formula  space group  theory  volumetric mass density [g/cm^3]  decomposition energy (negative if stable) [meV/atom]  cohesive energy per atom [eV atom⁻¹]  experiment
K1 O4 Ru1  I41/a, #88  r²SCAN+rVV10  3.49  -6  4.41  density 3.32 g/cm³